Computed values

[PET-OMat-S (machine-learned potential)] ErMn2Ge2 (space group I4/mmm): volume = 16.6 Å³ per atom
[GGA-PBEsol] WTiC2 (space group P31m): lowest optical phonon at the zone centre (negative if imaginary) = 100.9 cm⁻¹
[r2SCAN meta-GGA] RhNiCuZn (110) (space group F-43m), 6.1 Å slab: mean distance to the nearest neighbour = 2.464 Å, distance between the film's outermost nuclei = 4.260 Å, shortest distance between two atoms = 2.404 Å
[HSE06 hybrid DFT] CsAsH2 (010) (space group Cm), 5.9 Å slab: electron affinity = 1.35 eV
[HSE06 hybrid DFT] cesium iodate (space group Pmn2_1), N(O) (5-fold site), 1/18 substitution: lattice constant a = 6.734 Å, lattice constant b = 4.714 Å, lattice constant c = 6.763 Å, mean distance from the doped site to its nearest neighbour = 1.902 Å, change in volume per atom = 0.897 %
[DFT-LDA] RbScS2, (11-20) thin film, about 10 Å thick, with cesium in place of the outermost rubidium: electron affinity = 2.69 eV
[HISS] ScTe (space group P63/mmc), (11-20) surface, 10.2 Å film: density of states within about 0.4 eV of the Fermi level = 0.533 states/eV per atom
[r2SCAN meta-GGA] Nb8V2Mo (space group C2/m), (110) surface, 8.7 Å film: surface energy = 2.56 J/m²